Simulation summary

## c-In₂O₃, complex of carbon substituting for oxygen and the hydrogen interstitial, charge 0, spin 1/2, about C1 symmetry, nucleus: In with 5 O at 2.14 to 2.22 Å and 1 C at 2.40 Å, 2.4 Å from the atom with the most spin
r2SCAN on HSE06 geometries results
remark: this charge is never the stable one
e²Qq/h of ¹¹⁵In: -93.8 MHz
Voronoi spin population of the atom: 0.006 electrons

## GaInO₄Zn in P2/m, rhenium substituting for gallium, Ga and Zn ordered in rows, charge +2, spin 1, about Cs symmetry, nucleus: In with 6 O at 2.15 to 2.31 Å, 3.69 Å from the atom with the most spin
r2SCAN on HSE06 geometries results
e²Qq/h of ¹¹⁵In: 208 MHz
Voronoi spin population of the atom: 0.006 electrons

## rutile O₂Sn in P4₂/mnm, complex of indium substituting for tin and nitrogen substituting for oxygen, charge +3, spin 1/2, about C1 symmetry, nucleus: In with 4 O at 1.97 to 2.23 Å and 1 N at 2.29 Å, part of the defect, 2.29 Å from the atom with the most spin
r2SCAN on HSE06 geometries results
e²Qq/h of ¹¹⁵In: 305 MHz
Voronoi spin population of the atom: 0.019 electrons